DFT results

PBEsol + Boltzmann transport with a constant relaxation time run on HfRhGe in Pnma, r2SCAN structure, axes b < a < c (remark: the same calculation in r2SCAN missed its lab check on Hall coefficients for a constant mean free path) finished: ordinary weak-field Hall coefficient at 295 K (negative if electron-like) (field along a) = 0.123 ×10⁻¹⁰ m³/C, ordinary weak-field Hall coefficient at 295 K (negative if electron-like) (field along b) = 2.46 ×10⁻¹⁰ m³/C, ordinary weak-field Hall coefficient at 295 K (negative if electron-like) (field along c) = 1.87 ×10⁻¹⁰ m³/C, ordinary weak-field Hall coefficient at 295 K (negative if electron-like) (averaged over directions) = 1.49 ×10⁻¹⁰ m³/C
LAK + Boltzmann transport with a constant relaxation time run on beta-LiSn, r2SCAN structure (remark: the same calculation in r2SCAN missed its lab check on Hall coefficients for a constant mean free path) finished: ordinary weak-field Hall coefficient at 295 K (negative if electron-like) (field along a) = 7.65 ×10⁻¹⁰ m³/C, ordinary weak-field Hall coefficient at 295 K (negative if electron-like) (field along c) = 3.06 ×10⁻¹⁰ m³/C, ordinary weak-field Hall coefficient at 295 K (negative if electron-like) (averaged over directions) = 6.12 ×10⁻¹⁰ m³/C